Within DFT-HSE06, Sn₁₁VO₂₄ (#25) is found to have a maximum local spin moment of 0.595 Bohr magnetons.

Within DFT-PBE, Mn2Cu7P3 (P-3c1) is found to have a maximum local spin moment of 2.720 Bohr magnetons.

VNBr (#65) (at a pressure of 6 GPa) was studied in HSEsol, where its maximum local spin moment equals 1.171 Bohr magnetons.

Within DFT-r2SCAN, Rb₃MnF₇ (#127) is found to have a maximum local spin moment of 2.820 Bohr magnetons.